Calculated properties

Compound & Symmetry & Theory & Result \\
\hline
Y$_{6}$Cu$_{5}$Au & Cmmm & DFT (r2SCAN) & nearest neighbours (Y–Cu) 2.97 Å; nearest neighbours (Y–Au) 3.04 Å \\
Pd$_{2}$InTe$_{3}$ & P$\bar{3}$m1 & r2SCAN+rVV10 & nearest neighbours (Pd–Te) 2.65 Å; nearest neighbours (Pd–In) 2.83 Å \\
CuCd$_{2}$(AsO$_{4}$)$_{2}$ & P$\bar{1}$ & r2SCAN+U & nearest neighbours (As–O) 1.67 Å; nearest neighbours (Cu–O) 1.93 Å; nearest neighbours (Cd–O) 2.25 Å \\
C$_{22}$H$_{32}$N$_{8}$O$_{10}$PtS$_{4}$ & P$\bar{1}$ & r2SCAN+rVV10 & nearest neighbours (H–O) 0.97 Å; nearest neighbours (N–H) 1.02 Å; nearest neighbours (H–C) 1.07 Å; nearest neighbours (C–O) 1.23 Å; nearest neighbours (N–C) 1.35 Å; nearest neighbours (C–S) 1.71 Å \\
Sc$_{5}$MoRu$_{6}$ & Immm & DFT (r2SCAN) & nearest neighbours (Mo–Ru) 2.65 Å; nearest neighbours (Sc–Ru) 2.70 Å \\
Pt$_{15}$AgZn$_{4}$ & P4/mmm & DFT (r2SCAN) & nearest neighbours (Pt–Pt) 2.74 Å; nearest neighbours (Pt–Zn) 2.74 Å; nearest neighbours (Pt–Ag) 2.77 Å \\
La$_{3}$Cu$_{2}$In$_{3}$ & C2/m & DFT (r2SCAN) & nearest neighbours (Cu–In) 2.70 Å; nearest neighbours (La–Cu) 2.87 Å; nearest neighbours (La–In) 3.38 Å \\
TlNbO4 & P2/c & DFT (r2SCAN) & nearest neighbours (Nb–O) 1.88 Å; nearest neighbours (Tl–O) 2.19 Å \\
Zr2FeGe2 & P4/mbm & DFT (r2SCAN) & nearest neighbours (Ge–Ge) 2.49 Å; nearest neighbours (Fe–Ge) 2.59 Å; nearest neighbours (Zr–Ge) 2.68 Å \\
Hf3Pd & P4/mmm & DFT (r2SCAN) & nearest neighbours (Hf–Pd) 2.87 Å; nearest neighbours (Hf–Hf) 3.09 Å \\
C$_{15}$H$_{13}$N$_{3}$O$_{2}$ & P$\bar{1}$ & r2SCAN+rVV10 & nearest neighbours (H–N) 1.01 Å; nearest neighbours (C–H) 1.08 Å; nearest neighbours (C–O) 1.21 Å; nearest neighbours (C–N) 1.31 Å; nearest neighbours (C–C) 1.38 Å \\
Pd$_{2}$Au$_{2}$In$_{3}$ & Cmmm & DFT (r2SCAN) & nearest neighbours (Au–Au) 2.76 Å; nearest neighbours (Au–In) 2.84 Å; nearest neighbours (Pd–In) 2.84 Å \\